Simulation summary

Calculations on an O atom (bonded to 2 In, 1 Ga and 1 Zn; 3.11 Å from the defect) at an O vacancy (charge 0; the missing O was bonded to 3 In and 1 Ga; nearest metals Ga at 1.8 Å, In at 2.0 Å, In at 2.3 Å, In at 2.6 Å and Ga at 3.6 Å) in amorphous InGaZnO4 with LAK on r2SCAN geometries (remark: such values missed their lab check; a learned potential made the glass; it may ionize in a larger cell) yield a C_Q (e²qQ/h) of ¹⁷O of -0.92 MHz.